LDA run on polar orthorhombic (Pca21) ZrO2 with Te on 3.12% of the cation sites, stress-free, one quasi-random Zr31TeO64 cell, single domain, axis 1 the long one and 3 along the polarization as counted from fluorite (remark: not checked against measurements) finished: elastic constant C11 = 395 GPa, elastic constant C22 = 385 GPa, elastic constant C33 = 366 GPa, elastic constant C23 = 132 GPa, elastic constant C13 = 128 GPa, elastic constant C12 = 165 GPa